DFT results

Formula, Case, Theory, Remark, Result
gallium at the coincidence-lattice interface of molybdenum (110) with the titanium-terminated (111) face of TiN, "one solute atom per 0.98 nm², matched at 14:13 surface cells, rotated by 0.8°, TiN strained by 0.2% and -2.7%", r²SCAN, "not checked against measurements; an idealized interface, with no sites tried inside the TiN", "free-surface segregation energy in molybdenum, solute on the Mo fracture surface, referenced to a bulk substitutional site (negative if bound) -1.23 eV"
bismuth solute at the Σ3[1-10](112) symmetrical tilt grain boundary in body-centered cubic molybdenum, one solute atom per 0.73 nm², r²SCAN, not checked against measurements, "free surface segregation energy E_seg (bulk Mo substitutional reference, most stable site on either fracture surface, exothermic negative) -4.52 eV"